First-principles data

With EAM (force field), we obtain for the (001) surface of Ni8PtCo2 [C2/m] (5.4 Å slab) a specific surface energy of 2.26 J m-2.
With PET-MAD-S 1.6 (machine-learned potential), we obtain for the Nb_Ta defect (site 2 of 3) in MoTa6 [I4/mmm] (site fraction 1/30) a ΔE_sub of -0.02 eV.